Simulation summary

At the rev-vdW-DF2 level, RbCdTlCl6 (P312, #149) shows a conduction-band effective mass of 0.78 m0.
According to PBEsol, Nb5Ge (Cmmm, #65) has a transverse elastic wave velocity in the polycrystal of 2.040 km s⁻¹ and a θ_D^el of 267.6 K.
At the LDA level, MgYSn2 (P4/mmm, #123) shows an E_f of -0.58 eV atom⁻¹.
According to r2SCAN, Sc2HfO4 (Cmmm, #65) has an E_f of -3.29 eV atom⁻¹.
At the PBEsol level, CaPdAlSi2 (I-4m2) (+2.4% biaxial strain in the (100) plane) (remark: without LO-TO splitting) shows a highest optical phonon frequency at Γ of 411 cm⁻¹.
At the PBEsol level, NaZrRhSn (F-43m, #216) shows a mean atomic volume of 17.7 Å³ per atom.
At the r2SCAN level, HgPbZn3S3Te2 (Cm) (remark: doubtful) shows a conduction-band effective mass of 0.34 m0.
According to HSE06, Na2MoOBr5 (I4mm, #107) (remark: not the ground state) has a mass per unit volume of 2.843 g cm⁻³, an average distance from each atom to its closest neighbor of 2.463 angstrom, a cell length a of 7.531 angstrom and a ⟨d⟩ from the Na site to its 12 NNs of 3.894 angstrom.
According to r2SCAN, ordered KLiTe0.25Se0.75 (Pm, #6) has an orientationally averaged effective hole mass (harmonic average) of 0.779 m0, a highest Γ-point phonon frequency of the simulation cell of 334.8 cm⁻¹ and a KLiTe–KLiSe mixing energy (Pnma endmembers as reference) of 9.693 meV atom⁻¹.
At the AM05 level, ZnPd5As (P4/mmm) (remark: without LO-TO splitting) shows a highest optical phonon frequency at Γ of 251 cm⁻¹.
According to r2SCAN, MnTiNbAu (Cmm2, #35) has a magnetic moment per atom of 0.69 μ_B/atom.
According to r2SCAN, NaLi3Sr2S4 (Cm) has a mean atomic volume of 21.6 Å³ per atom.